## bare TiN(100), reaction Mo(CO)6 → Mo(CO)5* + CO* at a full inhibitor layer of butanethiol (bound by BuSH → C4H9S* + ½ H2; 5.6 per nm²), less one molecule per cell,, 1.78 nm² cell
optB88-vdW//r2SCAN+rVV10 results
remark: not checked against measurements; other bonds change too; the reference layer relaxed to a lower form
energy of the adsorbed products relative to the separated reactants: 0.96 eV

## amorphous HfO2 surface with an OH density of 6.7 nm⁻², tetrakis(dimethylamido)hafnium adsorbed on a full inhibitor layer of isopropanol (bound by iPrOH + OH* → C3H7O* + H2O; 5.0 per nm²), less one molecule per cell,, simulation cell cross-section 1.19 nm²
transition-state theory on optB88-vdW//r2SCAN+rVV10 results
remark: not checked against measurements; one patch of a glass that a learned potential made; with estimated vibrations
log10 of the rate constant for non-dissociative desorption in s⁻¹ at 150 °C: 9.2
log10 of the rate constant for non-dissociative desorption in s⁻¹ at 250 °C: 11.1
log10 of the rate constant for non-dissociative desorption in s⁻¹ at 350 °C: 12.4

## amorphous SiO2 surface with an OH density of 4.1 nm⁻², bis(1-dimethylamino-2-propoxo)copper adsorbed, cell footprint 1.45 nm², gas pressure set to 10 Pa
transition-state theory on r2SCAN+rVV10 results
remark: not checked against measurements; one patch of a glass that a learned potential made; the slab has a lower form
log₁₀ of the equilibrium fractional surface coverage of the undissociated molecule at 250 °C, reactions excluded: 0.0